Calculated properties

Within DD-RSH-CAM, an Ir-on-Si substitution in 4H-silicon carbide (Wyckoff 2b site, 4-fold coordinated by C, mean neighbour distance 1.89 Å) is found to have a distance from the Ir atom to its nearest neighbour, C (charge -2) of 2.06 Å and a displacement of the Ir atom from the lattice site (charge -2) of 0.01 Å.